Computed values

Compound, Space group, Functional, Result
Hf3Ti2B8N, P-6m2, r2SCAN, resistivity at 300 K of a square wire 8 nm wide in r2SCAN 25.6 μΩ cm
antiperovskite Lu3InN, Pm-3m, r2SCAN, resistivity at 300 K of a square wire 8 nm wide in r2SCAN 51.9 μΩ cm
Au9 Ca1 Pt1 Y4, "I4mm, No. 107", r2SCAN, resistivity at 300 K of a square wire 8 nm wide in r2SCAN 29.5 μΩ cm
Ac1 H2, "Fm-3m, No. 225", r2SCAN, resistivity at 300 K of a square wire 8 nm wide in r2SCAN 38.5 μΩ cm
O1 Sc1, "P6₃/mmc, No. 194", r2SCAN, resistivity at 300 K of a square wire 8 nm wide in r2SCAN 36.4 μΩ cm
Au4 Ba1 K1, "P6/mmm, No. 191", r2SCAN, resistivity at 300 K of a square wire 8 nm wide in r2SCAN 31.8 μΩ cm
Ge2 H1 Mg1 Tb2, "P4/mbm, No. 127", r2SCAN, resistivity at 300 K of a square wire 8 nm wide in r2SCAN 42.4 μΩ cm
RhBi3, Pnma, r2SCAN, resistivity at 300 K of a square wire 8 nm wide in r2SCAN 67.1 μΩ cm
C1 Hf2 N1, "P4/mmm, No. 123", r2SCAN, resistivity at 300 K of a square wire 8 nm wide in r2SCAN 18.5 μΩ cm
ThB4, P4/mbm, r2SCAN, resistivity at 300 K of a square wire 8 nm wide in r2SCAN 14.8 μΩ cm
Al1 Li2 Mg1, "F-43m, No. 216", r2SCAN, resistivity at 300 K of a square wire 8 nm wide in r2SCAN 21.3 μΩ cm; product of density and phonon-limited resistivity at 300 K 11.6 μΩ cm g/cm³
Ti2 V2 W2 Zn1, "I4/mmm, No. 139", r2SCAN, resistivity at 300 K of a square wire 8 nm wide in r2SCAN 36.7 μΩ cm
Ge1 Hf1 Si1, "Cmcm, No. 63", r2SCAN, resistivity at 300 K of a square wire 8 nm wide in r2SCAN 34.1 μΩ cm
AlB2-type VB₂, -, r2SCAN, resistivity at 300 K of a square wire 8 nm wide in r2SCAN 13.8 μΩ cm
Al3 Cu2 La1, "P6/mmm, No. 191", r2SCAN, resistivity at 300 K of a square wire 8 nm wide in r2SCAN 31.7 μΩ cm
Si2 Zr1, "P4₂/nmc, No. 137", r2SCAN, resistivity at 300 K of a square wire 8 nm wide in r2SCAN 37.3 μΩ cm
Ti2CN, I41/amd, r2SCAN, resistivity at 300 K of a square wire 8 nm wide in r2SCAN 19.1 μΩ cm
Al5 Cu3 Sc2, "Cmc2₁, No. 36", r2SCAN, resistivity at 300 K of a square wire 8 nm wide in r2SCAN 25.5 μΩ cm
Si3 Zr2, "Pmmn, No. 59", r2SCAN, resistivity at 300 K of a square wire 8 nm wide in r2SCAN 34.9 μΩ cm
Heusler DyCu₂In, -, r2SCAN, resistivity at 300 K of a square wire 8 nm wide in r2SCAN 29.5 μΩ cm
Sc2HfB6, P6/mmm, r2SCAN, resistivity at 300 K of a square wire 8 nm wide in r2SCAN 20.1 μΩ cm
B3 V1, "R-3m, No. 166", r2SCAN, resistivity at 300 K of a square wire 8 nm wide in r2SCAN 52.5 μΩ cm
Cu1 La1 Ni2 Zn2, "Cmmm, No. 65", r2SCAN, resistivity at 300 K of a square wire 8 nm wide in r2SCAN 22.1 μΩ cm
Ca1 Co2 Si2, "I4/mmm, No. 139", r2SCAN, resistivity at 300 K of a square wire 8 nm wide in r2SCAN 21.2 μΩ cm